First-principles data

PBE0-D3(BJ) gives the gas-phase reaction CuO → Cu + O (remark: not checked against measurements) an enthalpy change for the reaction at 298 K of 269.8 kJ mol⁻¹ and a ΔS at 298 K and 1 bar of 93 J/(mol K).
harmonic transition-state theory on RPBE//rev-vdW-DF2 gives the reaction CH* → C* + H* on Si/Ti-terminated C54-TiSi2(131) (axes a < b < c) a decadic logarithm of the forward rate coefficient in s⁻¹ at 200 °C of -2.3, a decadic logarithm of the forward rate coefficient in s⁻¹ at 300 °C of 0.4 and a decadic logarithm of the forward rate coefficient in s⁻¹ at 400 °C of 2.3.
r2SCAN-D4/SMD//B3LYP-D4 gives the aqueous cleavage of the Si-O bond of Si(OH)2-O in the ring Si(OH)2O(SiH2O)2 (a cluster model of strained SiO2) by HF with H3O⁺ (3 further explicit waters, etchant at 1 mol/L, its parts already together, associative path) (remark: this method missed its lab check) a ΔG of the reactant complex vs. separated reactants (25 °C) of 24.2 kJ mol⁻¹, a Gibbs energy of activation for TS1 measured from the separated reactants (Si-F formation and H transfer, 25 °C) of 60.9 kJ mol⁻¹, a ΔG(INT1, adduct) at 25 °C relative to separated reactants of 44.4 kJ mol⁻¹, a relative free energy of the second transition structure (H transfer) at 25 °C, with the sum of the isolated reactants set to zero of 46.1 kJ mol⁻¹, a ΔG(IM2) relative to isolated reactants (adduct, T = 25 °C) of 42.7 kJ mol⁻¹ and a free energy of the product complex with respect to the isolated reactants at 25 °C of -3.8 kJ mol⁻¹.
HSE06 on r2SCAN geometries predicts that an In atom (bonded to 5 O at 2.08 to 2.19 Å) in amorphous indium-gallium oxide (3:1 In:Ga) (defect-free quenched configuration #1) (remark: such values missed their lab check, which had only other elements; a learned potential made the glass) has a ¹¹⁵In NQCC (C_Q) of -167 MHz.
r2SCAN+rVV10 gives polar o-Hf0.5Zr0.5O2 co-doped with cation-site Al (3.12%) and anion-site F (1.56%) (unstressed, disorder represented by a single Zr16Hf15AlO63F quasirandom cell) a volume per cation of 33.44 Å3 and a mean anion polar displacement (fluorite reference) of 0.270 angstrom.
PBE0-D3(BJ)//ωB97X-D3(BJ) gives the electron-induced heterolytic cleavage CoF4 → CoF3⁺ + F⁻ in the gas phase (remark: not checked against measurements; a ground state's spin is unsure) a 0 K thermochemical threshold energy of 11.53 eV.
r2SCAN meta-GGA predicts that an In atom (bonded to 5 O; 3.65 Å from the defect) at interstitial H (charge -1; as a hydroxyl; nearest metals Ga at 2.5 Å, Zn at 2.6 Å, Ga at 2.6 Å, In at 2.8 Å and Ga at 3.0 Å) in amorphous InGaZnO4 quenched at 270 K/ps (remark: such values missed their lab check, which had only other elements; a learned potential made the glass; metals trap two of the electrons, and in HSE06 such forms are almost never as stable as charge +1; includes a lasting rearrangement of the glass) has a ¹¹⁵In NQCC (C_Q) of 172 MHz and an EFG asymmetry parameter η of 0.84.
r2SCAN+rVV10//rev-vdW-DF2 gives the reaction Ru(PhEt)(chd)* + O* → Ru(PhEt)* + cyclo[CH(O)CH2CH2CHCHCH]* on Ru(0001) (PhEt: ethylbenzene, chd: 1,3-cyclohexadiene) (remark: this method puts whole depositions too far uphill) a reaction energy relative to isolated adsorbed species, without coadsorbate interactions of -1.44 eV.
rev-vdW-DF2 gives BH2 on (CH3)3CN/Mo(110) at a precoverage of 1.7 (CH3)3CN/nm² (in-plane cell area 1.75 nm²) a nearest-neighbour B_ads–Mo_surf distance of 2.15 angstrom, a nearest-neighbour H_ads–Mo_surf distance of 2.10 angstrom and a length of the B–H bond in the adsorbed state of 1.25 angstrom.
r2SCAN-D4/SMD//B3LYP-D4 with 12 explicit outer waters predicts that the aqueous equilibrium [NbO(OH)3(H2O)2] + HSO4⁻ + H⁺ ⇌ [Nb(SO4)(OH)3(H2O)2] + H2O (ligand, in any protonation state: sulfate) (remark: not checked against measurements, and ωB97M-V/SMD's mean absolute error on binding constants is 1.8 log units) has a common logarithm of the reaction equilibrium constant at 25 °C of 3.7.
r2SCAN+rVV10 predicts that titanium substituting for tungsten next to one hydrogen adatom in free-standing monolayer 2H-WSe2 has a ground-state charge for electron chemical potential at midgap of -1 e.
transition-state theory on r2SCAN+rVV10 gives a single Co adatom on 1.5% biaxially tensile-strained Cu(111) (remark: not checked against measurements; only a scale, as the barrier is under 3 kT) a single-path hopping rate in the most favorable direction at 25 °C of 4e+11 s⁻¹, a single-path hopping rate in the most favorable direction at 100 °C of 5.6e+11 s⁻¹, a single-path hopping rate in the most favorable direction at 250 °C of 8.3e+11 s⁻¹ and a single-path hopping rate in the most favorable direction at 400 °C of 1e+12 s⁻¹.
ωB97M-V/SMD//B3LYP-D4 gives the third transition state in the aqueous cleavage of the Si-O bond of Si(OH)2(O⁻)-OSiH3 (a cluster model of SiO2 in an alkali) by HF with H3O⁺ (3 further explicit waters, etchant at 1 mol/L, its parts already together, associative path; at this point: Si-O breaks) a Wiberg bond index of the Si–O bond to the leaving group of 0.23, an IAO charge on the central Si atom of 1.94 e and a leaving O atom charge (IAO) of -0.86 e.
LAK on r2SCAN geometries predicts that an O atom (bonded to 1 In and 2 Ga; 3.28 Å from the defect) at interstitial H (charge +1; as a hydroxyl; nearest metals Ga at 2.4 Å, Ga at 2.4 Å, Zn at 2.4 Å, Ga at 2.7 Å and Zn at 2.9 Å) in amorphous In-Ga-Zn oxide (In:Ga:Zn = 1:2:1) (remark: such values missed their lab check; a learned potential made the glass) has a ¹⁷O C_Q of 5.17 MHz.
transition-state theory on r2SCAN-D4//PBE0-D3(BJ) with Lindemann falloff predicts that the gas-phase reaction SiI3N(C(CH3)(NCH3))(CH3) → CH3NC(CH3)NCH2 + SiHI3 (remark: the same calculation in ωB97M-V missed its lab check on main-group rates) has a log10 k(T, p) in s⁻¹ for T = 300 °C, p = 100 Pa, bath gas N2 of -7.3.
r2SCAN meta-GGA predicts that the (H_i–H_i) defect complex in cubic boron monoarsenide in F-43m (charge 0, C3v symmetry, local vibrational mode: the 2nd highest of 6, mainly a stretch of As-H) (remark: the cell may be too small) has a harmonic vibrational frequency of 2149 cm^-1, an ω_harm (64-site cell, 1 k-point) of 2126 cm^-1 and a harmonic frequency with both H atoms of the defect replaced by D of 1529 cm^-1.
rev-vdW-DF2//r2SCAN+rVV10 predicts that AlMe3 on Cl-terminated Si(100)-(2×1) with one Cl per dimer atom (molecular adsorption, coverage 0.85 nm⁻²) (remark: not checked against measurements; counts from the monomer, though the vapour can be largely dimers; at best metastable, as a reacted form is lower in r2SCAN+rVV10) has an energy of adsorption, negative when adsorption is favorable of -0.34 eV.
r2SCAN meta-GGA gives a Ga atom (neighbours O at 1.89, 1.90, 1.91, 1.95 and 1.99 Å; nearest metal Ga at 2.85 Å; 4.05 Å from the defect) at an O vacancy (charge +1; the missing O was bonded to 3 Ga; nearest metals Ga at 1.7 Å, Ga at 1.7 Å, Ga at 2.5 Å, Ga at 3.1 Å and Ga at 3.1 Å) in amorphous Ga2O3 (remark: a learned potential made the glass; this form is never the stable one in HSE06) a site-projected s spin magnetisation (PAW sphere) of 0.003 electrons, a l = 1 projected spin population in the atom's PAW augmentation sphere of 0.002 electrons and a d-projected spin population within the atomic PAW sphere of 0.001 electrons.
DD-r2SCAN predicts that Cd on Zr's site in monoclinic ZrO2 in P21/c (in its lowest form at each charge) (remark: not checked against measurements) has a min eig(Pij), elastic dipole tensor, q = -2, EF − E_VBM = 0 (positive for expansion) of 5.3 eV, a P2 (principal elastic dipole components ordered P1 ≤ P2 ≤ P3, positive = expansive), q = -2, EF = E_VBM of 8.7 eV and a highest elastic dipole principal value for the defect with charge -2, Fermi level at the top of the valence band (expansion positive) of 15.8 eV.
PBE0-D3(BJ)//ωB97X-D3(BJ) gives the gas-phase ion-pair formation e⁻ + AlMe2(SH) → AlMe2⁺ + SH⁻ + e⁻ (remark: not checked against measurements) a 0 K thermochemical threshold energy of 8.10 eV.
r2SCAN-D4//ωB97X-D3(BJ) gives the gas-phase dissociative ionization e⁻ + B(CH2tBu)Cl2 → B(CH2tBu)Cl + Cl⁺ + 2 e⁻ (remark: not checked against measurements) a 0 K thermochemical threshold energy of 18.02 eV.
harmonic transition-state theory on RPBE//rev-vdW-DF2 gives SiH2CH3(a) → SiHCH3(a) + H(a) on CoSi(100)-Co/Si a decadic logarithm of the forward rate coefficient in s⁻¹ at 200 °C of 12.6, a decadic logarithm of the forward rate coefficient in s⁻¹ at 300 °C of 12.7, a decadic logarithm of the forward rate coefficient in s⁻¹ at 400 °C of 12.8 and a common logarithm of the rate constant of the back reaction in s⁻¹ per site, at 300 °C and unit coverages of 12.1.
PBEsol with a finer k-mesh on r2SCAN+rVV10 geometries gives the short-circuited TiN(111)/Pca2_1-Hf0.5Zr0.5O2(001)/TiN(111) heterostructure with each electrode terminated by its Ti plane (8 cation planes thick, ordered alloy, rock-salt TiN strained to fit the film, abrupt single-domain model, polarization counted from cubic fluorite, with Ti in place of all the outermost cations at its top interface, polarized away from the top interface) (remark: the same calculation in HSE06 missed its lab check; the film became distorted at an interface) a φBn at the interface where P points from the electrode into the film of 1.11 eV, an electron injection barrier at the electrode to which the polarization points of 0.40 eV, a depth of the valence-band maximum below the electrode Fermi level (P away from the interface) of 2.89 eV and a hole injection barrier at the electrode to which the polarization points of 3.61 eV.
r2SCAN meta-GGA gives substitutional B on Si sites at the (110) twin boundary of MnP-type NiSi (1 solute atom per 0.68 nm²) (remark: not checked against measurements; the fracture surfaces are metastable) a Rice-Wang ΔW_sep per solute, most favorable free-surface site on either side of the fracture (< 0 embrittling) of -0.28 eV, a change in work of separation per unit area (solute at its most stable site on either fracture surface) of -0.07 J/m2 and a free surface segregation energy E_seg (bulk NiSi substitutional reference, solute in its lowest-energy site on either fracture surface, exothermic negative) of -0.67 eV.
r2SCAN+rVV10//rev-vdW-DF2 gives the reaction CH3OH* → CH2OH* + H* on Al/Co-terminated CoAl(110) (remark: not checked against measurements; the slab's lower magnetic state isn't used) a reaction energy relative to isolated adsorbed species, without coadsorbate interactions of -0.69 eV.
a collision-limit estimate on ωB97M-V//PBE0-D3(BJ) predicts that the gas-phase reaction Mo(C2Me2)(CO)5 → Mo(CO)5 + butyne (C2Me2: 2-butyne, butyne: 2-butyne) (remark: not checked against measurements) has a log10(k∞,max/s⁻¹) at 200 °C of 6.5, a log10(k∞,max/s⁻¹) at 300 °C of 8.5 and a log10(k∞,max/s⁻¹) at 400 °C of 9.9.
GGA-PBEsol gives phosphorus substituted for silicon at the (112)[1-10] symmetrical tilt grain boundary in C11b-structured WSi2 (1 solute atom per 0.82 nm²) (remark: not checked against measurements) a Rice-Wang ΔW_sep per solute, most favorable free-surface site on either side of the fracture (< 0 embrittling) of -0.38 eV.
ωB97M-V/SMD//B3LYP-D4 predicts that HCl-induced splitting of Al(OH)2(H2O)-SbH2 (AlSb model cluster) at its Al–Sb bond under aqueous conditions (1 M pre-complexed etchant, +3 explicit H2O, new metal-ligand bond forms first) (remark: this method missed its lab check; includes the metal's uptake of water; the metal may hold too few waters) has a free energy of the product complex with respect to the isolated reactants at 25 °C of -87.8 kJ mol⁻¹.
r2SCAN meta-GGA predicts that an H atom (of a hydroxyl; nearest O at 0.974 and 2.01 Å; its O has Zn at 2.04 Å (which has 5 O), Zn at 2.05 Å (4 O), Ga at 2.11 Å (5 O)) at interstitial H (charge -1; as a hydroxyl; nearest metals Zn at 2.5 Å, Zn at 2.6 Å, Zn at 2.7 Å, Ga at 2.8 Å and Ga at 2.8 Å) in amorphous In-Ga-Zn-O (In:Ga:Zn = 1:3:6) (remark: such values missed their lab check, which had only other elements; a learned potential made the glass; metals trap two of the electrons, and in HSE06 such forms are almost never as stable as charge +1) has a quadrupolar coupling C_Q(²H) of 0.271 MHz and an EFG asymmetry parameter η of 0.02.
scalar-relativistic ωB97M-V gives an isolated pair of neutral Al and K atoms (lowest electronic state found, relative to the separate atoms) (remark: not checked against measurements) an interatomic potential energy U(r) at r = 2.6 Å of 0.188 eV and an interatomic potential energy U(r) at r = 2.8 Å of -0.161 eV.
ωB97M-V//ωB97X-D3(BJ) gives the gas-phase dissociation CF3CH=CHF⁻ → CF3CHCF + H⁻ (parent molecule: (E)-1,3,3,3-tetrafluoropropene) (remark: not checked against measurements; the ion is at best metastable) a 0 K dissociation energy of 3.75 eV.
PBEsol ΔSCF on HSE06 geometries gives an O atom (bonded to 2 Si at 1.62 to 1.65 Å with an angle of 153°; 3.1 Å from the defect's centre; 0.9 Å into the amorphous SiO2 from the interface) at an N dangling bond (backed by two Si) with S in place of the N (charge 0; 2.1 Å into the amorphous SiO2 from the interface) in a stack of nitrided SiO2 on (001) silicon (remark: atoms' shifts narrowly missed their lab check; one small model of the interface) a ΔBE (O 1s, same atom, with defect minus without) of 0.11 eV, an initial-state contribution to the O 1s core-level shift relative to the same atom without the defect of 0.19 eV and a final-state (screening) contribution to the O 1s binding energy shift relative to the same atom in the defect-free structure of -0.08 eV.